Crystal, Space group, Functional, Density of states at the Fermi energy including spin-orbit interaction [per eV per atom]
Pd9PtSb2, P4/mmm, DFT-r2SCAN, 0.59
EuZn₂Sb₂, P3̄m1, r2SCAN+rVV10, 0.18